With PET-OMat-S+D3(BJ) (machine-learned potential), we obtain for Sc5YN6 (P4/mmm) a shear modulus (Hill average) of 151.3 GPa, a Young's modulus (Hill average) of 359.5 GPa, an elastic constant C11 of 395.2 GPa, an elastic constant C12 of 89.68 GPa, an elastic constant C13 of 90.59 GPa and an elastic constant C33 of 398.6 GPa.

With DFT-PBE, we obtain for GaIn2P3 (P3m1, no. 156) (at the lattice parameters of In2GaAs3) (remark: doubtful) a shear modulus (Hill average) of 28.37 GPa, a Young's modulus (Hill average) of 66.69 GPa, an elastic constant C11 of 72.83 GPa, an elastic constant C12 of 19.35 GPa, an elastic constant C13 of 9.24 GPa and an elastic constant C33 of 86.64 GPa.